| Formula | System | Functional | Remark | Result |
|---|---|---|---|---|
| polar orthorhombic (Pca21) ZrO2 with Sc on 18.8% of the cation sites and compensating vacancies on 4.69% of the O sites | stress-free, one quasi-random Zr26Sc6O61 cell, single domain, axis 1 the long one and 3 along the polarization as counted from fluorite | r2SCAN meta-GGA | not checked against measurements; a more distorted form of the stress-free polar phase is lower | elastic stiffness C$_{11}$ 275 GPa; elastic stiffness C$_{22}$ 372 GPa; elastic stiffness C$_{33}$ 387 GPa; elastic stiffness C$_{23}$ 124 GPa; elastic stiffness C$_{13}$ 89 GPa; elastic stiffness C$_{12}$ 126 GPa |
| polar Pca2₁ Hf$_{0.5}$Zr$_{0.5}$O$_2$ containing Be on 3.12% of cation sites together with compensating O-site vacancies on 1.56% of O sites | (111) thin film under +2% epitaxial strain, equal biaxial, one Zr$_{16}$Hf$_{15}$BeO$_{63}$ SQS supercell, single-domain, Cartesian 1 along the longest lattice vector of the polar cell, 3 along +P with fluorite as the zero of polarization | r2SCAN meta-GGA | not checked against measurements | elastic stiffness C$_{11}$ 253 GPa; elastic stiffness C$_{22}$ 369 GPa; elastic stiffness C$_{33}$ 364 GPa; elastic stiffness C$_{23}$ 111 GPa; elastic stiffness C$_{13}$ 66 GPa; elastic stiffness C$_{12}$ 93 GPa |
| Mg-Zr co-doped wurtzite AlN with 16.7% Mg and 16.7% Zr on the cation sites | (0001) growth plane, 0% biaxial strain, one quasi-random Al$_{32}$Mg$_8$Zr$_8$N$_{48}$ simulation cell, free of domain walls | r2SCAN meta-GGA | not checked against measurements | elastic stiffness C$_{11}$ 305 GPa; elastic stiffness C$_{12}$ 137 GPa; elastic stiffness C$_{13}$ 119 GPa; elastic stiffness C$_{33}$ 234 GPa; elastic stiffness C$_{44}$ 98 GPa |
| w-AlN with 12.5% Zr and 4.17% compensating vacancies on the cation sublattice | single-domain, fully relaxed Al$_{40}$Zr$_6$N$_{48}$ supercell, one special quasi-random structure | r²SCAN+rVV10 | not checked against measurements | elastic stiffness C$_{11}$ 336 GPa; elastic stiffness C$_{12}$ 141 GPa; elastic stiffness C$_{13}$ 112 GPa; elastic stiffness C$_{33}$ 270 GPa; elastic stiffness C$_{44}$ 105 GPa |